Computed values

According to rev-vdW-DF2, an ordered monolayer of the amine C4H11N (R-NH2 → RNH2*, R = butyl) on unmodified RuO2 (110) surface (coverage 2.55 molecules nm⁻², 1 per surface cell) (remark: this kind of calculation missed its lab check; r2SCAN+rVV10's magnetism here may be an artefact; such tilts were far too large; without spin, though the layer may be magnetic) has a polar angle of the tail axis measured from the substrate normal of 71 deg.

According to rev-vdW-DF2, an ordered monolayer of the carboxylic acid C13H26O2 (R-COOH → RCOO* + ½ H2, R = dodecyl) on Ru(10-10) (clean surface) (coverage 4.36 molecules nm⁻², 1 per surface cell) (remark: this kind of calculation missed its lab check; such tilts were far too large) has a polar angle of the tail axis measured from the substrate normal of 40 deg.